PET-OMat-S (machine-learned potential) predicts that TaVRu2 (space group P4/mmm, #123) has a formation energy of -0.28 eV per atom.
AM05 gives Co2PtPd3Ni6 (space group Pmm2, #25) a density of states within about 0.4 eV of the Fermi level of 1.463 states/eV per atom, a spin polarisation near the Fermi level of -66.61 % and a largest spin moment on one atom of 1.939 μB.
LAK predicts that rock-salt HfN (space group Fm-3m, #225) (remark: without LO-TO splitting) has a highest zone-center phonon of 488 cm⁻¹.
GGA-PBEsol predicts that Al5As2Sb3 (space group I-4m2, #119) (+0.5% biaxial strain in the (001) plane) has a strain normal to the (001) plane of -0.515 %.